Calculated properties

Crystal; Symmetry; System; Functional; Remark; Result
layered hexagonal (held flat) AlN with Mg on 12.5% of the cation sites and compensating vacancies on 4.17% of the N sites; -; stress-free, one quasi-random Al42Mg6N46 cell; r²SCAN+rVV10; -; "mean net Bader charge of Al 2.52 e; mean net Bader charge of Mg 1.68 e; mean net Bader charge of N -2.52 e"
bare rutile SnO₂(110); -; ordered monolayer of the sulfonic acid C18H38O3S (R-SO3H → RSO3* + H*, R = octadecyl, H* on a surface anion), 2.33 molecules per nm², 1 per cell; rev-vdW-DF2; "this kind of calculation missed its lab check; sensitive to the slab's thickness"; coating thickness t (highest atom of the surface before coating to highest atom of the monolayer, H ignored) 11.6 angstrom
amorphous SiBCN with 8% H (modelled as Si28B24N54C8H10); -; reaction B-N + HBr → B-Br + H-N of one molecule with one B-N bond, at one 1.46 Å bond picked for a low transition state, with the attacked B bonded to 2 N and 1 C, and the leaving N to 1 B and 2 Si at angles of 109° and 114° to the bond; PBE0-D3(BJ) on r²SCAN+rVV10 geometries; "the glass is a bond-switching model; this glass's gap and easiest reactions may be those of defects; the molecule falls apart with no barrier; the attacked bond doesn't fully break"; calculated Eg(Γ) of the product cell 4.09 eV
4H-silicon carbide; -; defect pair of Cl substituting for C and vanadium substituting for Si, on the hexagonal site of C and the hexagonal site of Si, net spin 2 μB at charge 0 and 3 μB at charge -1, in a metastable form at charge 0; DD-r²SCAN; "the spin is unsure; depends on the cell's size"; "(0/−) charge transition level above the VBM 2.96 eV; (0/−) charge transition level below the CBM 0.54 eV"
alpha-quartz silica; P3₂21; Zr–O defect pair (Zr_Si–Oᵢ), net spin 1 μB at charge -1 and 0 μB at charge -2, in a metastable form at charge -2; HISS; such values missed their lab check; "Eem for electron capture at q = -1 (vertical, if radiative) 1.46 eV; vertical optical transition energy for electron ionization at q = -2 6.35 eV; Eem for hole capture at q = -2 (vertical, if radiative) 2.62 eV; vertical photoionisation energy for hole release from charge state -1 7.51 eV"
Al diffusion along the (10-11)[1-210] symmetric tilt grain boundary in hcp Ru; -; -; RPBE; the same calculation in r2SCAN missed its lab check; "energy of substitutional Al relative to the lowest-energy Al configuration there 0.00 eV; energy of the Al–vacancy pair on the Ru lattice sites above the Al ground-state configuration there 1.84 eV"
hydrolytic ring opening of the silicon nitride model cluster SiF₂NH(SiH₂NH)₂ at the Si–N bond of SiF₂-NH with H₃PO₄ assistance in aqueous solution; -; 3 further explicit waters, etchant at 1 mol/L, associative path; ωB97M-V/C-PCM//B3LYP-D4; this method missed its lab check; "ΔGRC relative to isolated reactants (T = 25 °C) 39.1 kJ/mol; Gibbs free energy of the first intermediate (adduct) relative to the separated reactants at 25 °C 31.6 kJ/mol; Gibbs free energy of the second transition state (H transfer) relative to the separated reactants at 25 °C 39.2 kJ/mol; free energy of intermediate 2 (an adduct) with respect to the isolated reactants at 25 °C 12.2 kJ/mol; ΔG(TS3, Si–O formation) vs. separated reactants at 25 °C 41.7 kJ/mol; Gibbs free energy change for forming the third intermediate (adduct) from the isolated reactants at 25 °C 11.9 kJ/mol"
BH adsorbed on Rh(100); -; -; r²SCAN+rVV10//rev-vdW-DF2; "the same calculation in rev-vdW-DF2 missed its lab check; some starts fell apart, so it may be short-lived"; formation energy ΔEf with respect to gaseous BH₃ and H₂ -2.75 eV
Mn at the Σ3 CSL twist boundary on the (110) plane of bcc Mo; -; substituting for Mo, 1.19 solute atoms per nm²; PBEsol + Landauer transport; "the same calculation in r2SCAN missed its lab check on pure metals' clean boundaries; the functionals differ widely on the added resistance; what a magnetic solute adds depends strongly on the functional; the functionals differ on the solute's moment; may not be converged"; "spin-up specific resistance 1.62 fΩ m²; RA_↓ 1.57 fΩ m²"
bixbyite indium(III) oxide; -; Ge–Zn defect pair (Ge_In–Zn_In), in its lowest form at each charge; DFT-HSE06; not checked against measurements; "Ω_rel at q = 0 -14.0 Å3; min. slope of formation energy vs. (001) biaxial tensile strain across orientational variants of the defect, charge 0 134 meV/%; maximum dE_f/dε over defect orientations for biaxial tensile strain in the (001) plane, charge state 0 164 meV/%; rate of change of the formation energy with uniaxial-stress tensile strain along [110], q = 0, lowest value over orientations 27 meV/%; strain sensitivity of the defect formation energy under [110] uniaxial tensile stress, signed maximum over orientations (q = 0) 84 meV/%"
clean Ta(110); -; "C atom (in C2H2; bonded to H and C, and to 3 Ta of the surface; one of 2 alike) of reacted C2H4 (split into C2H2 (on Ta) and 2 × H (on Ta)), coverage 0.81 per nm²"; r²SCAN ΔSCF on r²SCAN+rVV10 geometries; other products may be lower; C 1s core-level binding energy relative to EF (calibrated against one experimental peak) 283.41 eV
amorphous oxide with a metal composition of In:Ga:Zn = 2:1:3; -; "In atom (bonded to 6 O; to 5 O without the defect; 3.88 Å from the defect) at interstitial H (charge -1; as H on metal; nearest metals Zn at 1.7 Å, Zn at 1.7 Å, Zn at 2.5 Å, Zn at 2.7 Å and In at 3.0 Å)"; LAK on r²SCAN geometries; "such values missed their lab check, which had only other elements; a learned potential made the glass; usually not the lowest form at this charge; includes a lasting rearrangement of the glass; the sign means little, as η is near 1"; ¹¹⁵In NMR quadrupolar coupling parameter C_Q -159 MHz
(100) surface of Si₀.₅Ge₀.₅ in the 2×1 reconstruction with one F at each end of every dimer; -; "etch step (*Ge)(*Si)GeF2 + HF(g) → (*Ge)GeF3 + *SiH (HF breaking the Ge-Si back bond; once the site has reacted with 1 F2), at the Ge that starts bonded to F at 1.72, F at 1.78, Si at 2.40 and Ge at 2.43 Å, whose 2.40 Å bond breaks, 1.22 nm² cell"; r²SCAN+rVV10; one random arrangement of the alloy; "Ge-F distance at the transition state (a bond that the reaction forms) 1.91 Å; Si-H distance at the transition state (a bond that the reaction forms) 1.81 Å; scissile F–H bond length in the transition structure 1.16 angstrom; scissile Ge–Si bond length in the transition structure 2.98 angstrom; transition-state imaginary frequency ν‡ (lower limit) 801 1/cm"
Si3H8 adsorbed on Co/Si-terminated CoSi(100) precovered with 1.9 (EtCp) per nm²; -; 1.56 nm² cell; r²SCAN+rVV10//rev-vdW-DF2; "the same calculation in rev-vdW-DF2 missed its lab check on clean surfaces; it may split as it lands; an adsorbate has partly split; an adsorbed state may be short-lived; the slab's lower magnetic state isn't used; the clean surface's cell may differ in width"; adsorption energy difference from the bare surface (positive if weaker) 0.62 eV
the aqueous cleavage of the In-N bond of In(NH2)2(NH3)-NHIn(NH2)2(NH3) (a cluster model of InN) by HF; -; 3 further explicit waters, etchant at 1 mol/L, a path on which the metal first binds the new group; ωB97M-V/SMD//B3LYP-D4; "this method missed its lab check; the change with temperature is unreliable; the metal has fewer neighbors than in many solids, so may react far more easily than its film; the metal may hold too few waters; ωB97M-V's barriers on metals are below measured ones; forms with a further bridge, which can be much lower, were left out"; "overall free-energy barrier ΔG‡ (80 °C, largest climb from the reactants or any earlier minimum) 53.7 kJ/mol; lg(k/s⁻¹) per bond from Eyring theory at 80 °C and c(etchant) = 1 mol/L 4.9"
octafluorocyclobutane adsorbed on fluorinated rutile TiO2(110), with 5.2 terminal F and 5.2 bridging F per nm²; -; coverage 0.87 per nm², intact; r²SCAN+rVV10; the surface is metastable, as it has a lower form; "energy cost of deforming the surface to its adsorbed geometry 0.01 eV; adsorbate distortion energy 0.01 eV; interaction energy (E_int) of the distorted fragments, adsorbate and surface -0.47 eV; nonlocal vdW term of the adsorption energy -0.36 eV"